## PtCuCaSi2 [I-4m2, tetragonal], +2.4% biaxial strain in the (001) plane, other dimensions held
DFT-LDA results
density of states N(E) averaged over approximately EF ± 0.2 eV: 0.452 states/eV per atom

## Ru2BaGeAs [I4mm, tetragonal]
r²SCAN results
density of states N(E) averaged over approximately EF ± 0.2 eV: 0.451 states/eV per atom
Drude ħω_p (rms average over x, y and z): 3.420 eV
intraband plasma frequency ωp (E ∥ ab): 3.044 eV
ħω_p,c: 4.070 eV
(ρλ)_avg over directions: 20.41 10⁻¹⁶ Ω m²
basal-plane ρλ: 26.00 10⁻¹⁶ Ω m²